Computed values

Within HSE06, Mg2PbSiPAs3 (P1, no. 1) is found to have a computed energy band gap of 1.27 eV.
Within HISS, Rb2MoF4Br2 (I4/mmm, no. 139) is found to have an atomic volume of 25.0 Å³/atom.
Within r²SCAN, MgBe3S2Te2 (Amm2) is found to have a heat of formation of -0.82 eV atom⁻¹.
CaAu2InS4 (I-42m) was studied in r²SCAN, where its heat of formation equals -0.79 eV atom⁻¹.
Within AM05, Sr2YScNi4Zn2 (C222, no. 21) is found to have a computed energy band gap of 0.00 eV.
Within r2SCAN+SOC, TaWC (Cm, no. 8) is found to have an atomic volume of 13.0 Å³/atom.
K3AuC4N4 (R3c) was studied in GW (G0W0 from r2SCAN), where its computed energy band gap equals 7.02 eV.
Hg2AsI2 (P-1) was studied in r2SCAN+D3(BJ), where its atomic volume equals 33.8 Å³/atom.
Within PBEsol on HSE06 bands+SOC, MgZrN2 (I41/amd, no. 141) is found to have an orientation-averaged electron mobility at 300 K of 486.9 cm² V⁻¹ s⁻¹, a basal-plane electron mobility at 300 K of 662.8 cm² V⁻¹ s⁻¹, an electron mobility along the c axis at 300 K of 134.9 cm² V⁻¹ s⁻¹, a mean electron mobility in the plane of strain at 300 K of 662.8 cm² V⁻¹ s⁻¹, an electron mobility μ_e normal to the strain plane at 300 K of 134.9 cm² V⁻¹ s⁻¹ and a μ_p at 300 K (isotropic average) of 154.4 cm² V⁻¹ s⁻¹.
Ti3S2Se2Te2 (P3m1, no. 156) was studied in BEEF-vdW, where its computed energy band gap equals 0.00 eV.
Within vdW-DF3-opt1, Ba3Ga2WO9 (P-3m1, no. 164) is found to have a computed energy band gap of 2.68 eV.
Within HSE06, BeMgZn2S4 (P-42m, no. 111) is found to have a computed lowest direct bandgap of 4.126 eV.
Within PET-MAD-S 1.6 (machine-learned potential), Al4PAsSb2 (I-4, no. 82) is found to have an incompressibility of 60 GPa.
In3Al2As5 (R3m, no. 160) (under 4 GPa) was studied in SevenNet-l3i5+D3(BJ) (machine-learned potential), where its atomic volume equals 24.8 Å³/atom.
Within HSEsol, Ta2Nb3WC6 (P3m1) is found to have a DOS within ~0.4 eV of E_F of 0.305 states/eV per atom.
Hf6NbCr2In3 (Cmmm, no. 65) was studied in r2SCAN+rVV10, where its DOS within ~0.4 eV of E_F equals 0.683 states/eV per atom and its formation energy referenced to the P4/mmm phases of Hf2CrIn and Hf2NbIn equals 18.24 meV per atom.